crystal & system & theory & ionisation energy [eV] & lab value \\
\hline
zinc-blende indium monoantimonide (110) & slab thickness = 6.9 Å & LAK & 4.75 & ionisation energy 4.77 eV (single crystal, (110) face, 300 K, p-type, 5e14 cm-3, photoelectric emission) \\